Simulation summary

Y8C3NSe4 [R-3m] was studied in DFT-r2SCAN, where its bulk modulus equals 107 GPa.
Within DFT-HSE06, C24H30Cl2N6Pd [P-1] is found to have a calculated band gap of 4.43 eV.
Al2InLa2 [P4/mbm] was studied in DFT-r2SCAN, where its nearest neighbours (Al–Al) equals 2.67 Å, its nearest neighbours (In–Al) equals 2.95 Å and its nearest neighbours (La–Al) equals 3.25 Å.
Within r2SCAN+rVV10, BiPtSr [I4_1md] is found to have a permittivity at 633 nm (ε1) of -3.0 and a permittivity at 633 nm (ε2) of 13.